Simulation summary

crystal & system & functional & remark & zero-point energy [eV] \\
\hline
gaseous HfBr3⁻ & singlet, anion of: hafnium tribromide & ωB97X-D3(BJ) & - & 0.048 \\
gaseous HNSi⁻ & doublet, anion of: iminosilylene & ωB97X-D3(BJ) & more diffuse functions might bind the anion more; the ion is at best metastable & 0.319 \\